Q: What does DFT (PBE) give for NbTaCN (space group Pmm2, no. 25) (2:2 superlattice)?
A: The mean distance from Ta to its 6 nearest neighbours is 2.249 Å.

Task: estimate the DFT (PBEsol) result for the lanthanum scandium tantalum oxide LaScTa2O8 (space group Cm, no. 8).
Answer: mean distance from Ta to its 6 nearest neighbours 1.987 Å

Task: estimate the DFT (PBE) result for WTaSiGe (space group Pmm2, no. 25) (2:2 superlattice).
Answer: mean distance from Ta to its 6 nearest neighbours 2.679 Å

Q: What does DFT (PBEsol) give for NbTaAsP (space group Pmm2, no. 25) (2:2 superlattice)?
A: The mean distance from Ta to its 6 nearest neighbours is 2.563 Å.

Task: estimate the DFT (PBEsol) result for Nb3Ta3C2N4 (space group Pmm2, no. 25) (1:1 superlattice).
Answer: mean distance from Ta to its 6 nearest neighbours 2.220 Å